First-principles data

- Nb substituting for W next to C substituting for Se in free-standing single-layer 2H-WSe₂: dielectric-dependent range-separated hybrid r2SCAN (remark: a charge is only barely stable) most stable charge with Fermi level in mid gap -1 e, highest stable charge 1 e, lowest stable charge -2 e
- boron nitride [F-43m, no. 216], Siᵢ defect, using elemental reference phases for the atomic chemical potentials: rev-vdW-DF2 with HSE06 band edges (remark: a lower state may be missing; the guest may have taken a host atom's site; not checked against measurements) most stable charge with Fermi level in mid gap 1 e